Computed values

* Ca2MgPdZn(100) surface (space group Imm2, #44), 8.7 Å film: DFT-PBEsol surface energy 0.86 J m⁻²